Calculated properties

a Se vacancy with added NH near the interface of amorphous HfO2 on monolayer WSe2, 1.6 Å into the monolayer WSe2 from interface 1 | HSE06+D3(BJ) (remark: one site in one model; this method missed its lab check) | Fermi contact coupling of 177Hf at the atom carrying the most spin, charge state -1: 184.5 MHz